compound, symmetry, case, functional, result
RbKMoCl4Br2, C2, -2.4% uniaxial strain along [001], DFT (r2SCAN), largest Rb–ligand distance in the first coordination shell 3.853 Å; mean transverse normal strain 0.782 %
RbRuS2, "C2/c, No. 15", pressurized to 6 GPa, DFT (r2SCAN), largest Rb–ligand distance in the first coordination shell 3.294 Å; volume change -15.60 %
RbLiCuAs, P21/m, +3% biaxial strain in the (001) plane, hybrid DFT (HSE06), largest Rb–ligand distance in the first coordination shell 4.430 Å; strain along the (001) plane normal -2.818 %
RbScGaF7, "Amm2, No. 38", -2.4% uniaxial deformation along [001], hybrid DFT (HSE06), largest Rb–ligand distance in the first coordination shell 3.175 Å; mean transverse normal strain 0.532 %
KRb5Ag2Br4, "C2/m, No. 12", -2.25% uniaxial deformation along [100], hybrid DFT (HSE06), largest Rb–ligand distance in the first coordination shell 3.654 Å; mean transverse normal strain 0.708 %
Cs3KRb2O6, "Imm2, No. 44", -1.2% (001) biaxial strain, hybrid DFT (HSE06), largest Rb–ligand distance in the first coordination shell 3.098 Å; strain along the (001) plane normal 0.610 %
Cs3RbOI2, "Immm, No. 71", -, hybrid DFT (HSE06), largest Rb–ligand distance in the first coordination shell 2.867 Å
Rb2WClI2Br3, Fmm2, -0.5% uniaxial strain along [100], DFT (r2SCAN), largest Rb–ligand distance in the first coordination shell 3.884 Å